Calculations on a slab cut parallel to the (001) plane of Cr (about 10 Å thick, with Mn for the outermost Cr) with DFT (PBE) (remark: doubtful) yield a net magnetization of 0.79 μB/atom.